With transition-state theory on r²SCAN+rVV10, we obtain for a single Mo adatom on Cu(111) with Al in a quarter of its top layer (remark: not checked against measurements; the added element's arrangement is assumed) a Γ_hop per path in the easiest direction at 25 °C of 1.5e+09 s⁻¹, a Γ_hop per path in the easiest direction at 100 °C of 5.7e+09 s⁻¹ and a Γ_hop per path in the easiest direction at 250 °C of 2.7e+10 s⁻¹.